Relaxed structures from a DFT study of O2 adsorbed on hydroxylated α-Al2O3(0001), with 5.1 terminal OH and 5.1 bridging OH per nm²

They can include metastable forms and reference structures, such as a clean host or a free molecule. Learned potentials proposed many of the starting structures, and made any amorphous part.

A slab (Al56H28O100, net moment 2 μB), relaxed in r2SCAN+rVV10 with the first 56 atoms held:
184
Lattice="12.5758 0 0 -6.2879 10.891 0 0 0 29" pbc="T T F"
H 12.078 0.426 5.001
H 7.579 1.984 5.002
H 3.086 3.545 5.004
H -1.402 5.098 5.001
H 6.686 6.653 5.001
H 2.189 8.203 5
H -2.3 9.76 5
O 7.993 1.371 5.608
O 3.509 2.935 5.607
O -0.982 4.489 5.608
O 7.103 6.043 5.608
O 2.608 7.595 5.608
O -1.886 9.149 5.608
O 6.199 10.703 5.608
H 1.772 1.181 7.071
H 9.855 2.739 7.071
H 5.361 4.297 7.069
H 0.868 5.855 7.068
H -3.622 7.409 7.069
H 4.464 8.963 7.069
H -0.028 10.52 7.068
Al 7.934 1.521 7.303
Al 3.443 3.078 7.303
Al -1.048 4.633 7.303
Al 7.036 6.189 7.303
Al 2.545 7.744 7.303
Al -1.947 9.3 7.302
Al 6.138 10.855 7.303
O 1.209 1.086 7.858
O 9.293 2.642 7.858
O 4.803 4.198 7.859
O 0.311 5.755 7.858
O -4.18 7.31 7.858
O 3.904 8.866 7.857
O -0.588 10.422 7.856
O 10.981 0.625 8.012
O 3.784 1.529 8.037
O 6.489 2.181 8.012
O -0.707 3.085 8.038
O 1.997 3.737 8.011
O 7.378 4.64 8.038
O -2.493 5.293 8.012
O 2.887 6.196 8.038
O 5.591 6.848 8.012
O -1.605 7.752 8.038
O 1.1 8.405 8.012
O 6.479 9.307 8.038
O -3.392 9.96 8.012
O 1.988 10.864 8.038
Al 5.336 1.127 8.858
Al 0.845 2.683 8.858
Al 8.929 4.239 8.858
Al 4.438 5.795 8.858
Al -0.054 7.351 8.858
Al -4.545 8.906 8.858
Al 3.539 10.462 8.858
Al 2.732 0.52 9.203
Al 10.816 2.076 9.202
Al 6.325 3.633 9.203
Al 1.834 5.188 9.202
Al -2.657 6.744 9.203
Al 5.427 8.3 9.203
Al 0.936 9.856 9.202
O 4.305 0.079 10.097
O 6.746 0.548 10.128
O 9.607 0.964 10.14
O -0.187 1.635 10.097
O 2.254 2.104 10.127
O 5.116 2.52 10.14
O 7.897 3.192 10.098
O 10.338 3.66 10.128
O 0.624 4.076 10.139
O 3.407 4.747 10.097
O 5.848 5.216 10.13
O 8.709 5.632 10.142
O -1.085 6.303 10.098
O 1.356 6.772 10.128
O 4.218 7.188 10.141
O 6.999 7.858 10.099
O -3.135 8.327 10.129
O -0.274 8.744 10.14
O 2.508 9.414 10.098
O 4.949 9.883 10.128
O -4.765 10.299 10.14
Al 12.561 0.005 10.953
Al 8.069 1.561 10.954
Al 3.578 3.116 10.953
Al -0.914 4.672 10.954
Al 7.171 6.228 10.958
Al 2.679 7.783 10.955
Al -1.812 9.339 10.954
Al 5.405 1.031 11.462
Al 0.914 2.587 11.46
Al 8.998 4.143 11.462
Al 4.508 5.699 11.462
Al 0.016 7.254 11.462
Al -4.475 8.81 11.463
Al 3.608 10.366 11.461
O 8.358 0.07 12.275
O 11.22 0.487 12.287
O 1.086 0.956 12.316
O 3.867 1.626 12.275
O 6.729 2.044 12.288
O 9.171 2.512 12.319
O -0.625 3.182 12.274
O 2.238 3.599 12.286
O 4.681 4.068 12.32
O 7.46 4.739 12.28
O -2.254 5.156 12.288
O 0.189 5.623 12.319
O 2.969 6.294 12.277
O 5.832 6.712 12.292
O 8.272 7.179 12.323
O -1.522 7.849 12.276
O 1.34 8.267 12.288
O 3.781 8.736 12.32
O 6.56 9.405 12.275
O -3.151 9.823 12.287
O -0.71 10.291 12.319
Al 2.657 0.515 13.218
Al 10.742 2.07 13.217
Al 6.251 3.627 13.223
Al 1.761 5.181 13.22
Al -2.731 6.737 13.221
Al 5.352 8.295 13.218
Al 0.861 9.85 13.219
Al 8.137 1.464 13.552
Al 3.646 3.02 13.551
Al -0.843 4.576 13.552
Al 7.241 6.134 13.56
Al 2.749 7.689 13.554
Al -1.742 9.244 13.553
Al -6.235 10.801 13.55
O 6.984 0.412 14.405
O 9.688 1.059 14.378
O 2.493 1.968 14.404
O 5.195 2.615 14.379
O -1.996 3.523 14.402
O 0.705 4.169 14.379
O 6.086 5.083 14.413
O 8.791 5.724 14.385
O 1.596 6.636 14.406
O 4.301 7.284 14.381
O -2.894 8.19 14.404
O -0.192 8.837 14.379
O 5.189 9.748 14.405
O -4.687 10.395 14.371
O -0.313 1.503 14.56
O 7.77 3.058 14.562
O 3.277 4.614 14.554
O -1.21 6.17 14.562
O 6.882 7.73 14.578
O 2.383 9.283 14.564
O -2.109 10.836 14.568
Al 5.539 1.069 15.118
Al 1.047 2.623 15.116
Al 9.135 4.174 15.116
Al 4.634 5.734 15.116
Al 0.15 7.291 15.117
Al -4.333 8.857 15.119
Al 3.743 10.405 15.117
H 11.71 1.399 15.353
H 7.222 2.95 15.358
H 2.73 4.512 15.351
H -1.763 6.066 15.354
H 6.315 7.629 15.361
H 1.827 9.18 15.354
H -2.66 10.727 15.362
O 5.486 1.223 16.812
O 0.978 2.763 16.811
O 9.083 4.293 16.813
O 4.519 5.859 16.809
O 0.082 7.437 16.812
O -4.341 9.062 16.808
O 3.682 10.555 16.811
H 5.906 0.613 17.418
H 1.397 2.15 17.414
H 9.522 3.677 17.399
H 4.932 5.253 17.423
H 0.501 6.828 17.418
H -3.879 8.492 17.421
H 4.094 9.943 17.42
O 7.217 6.284 18.271
O 8.277 6.567 18.77
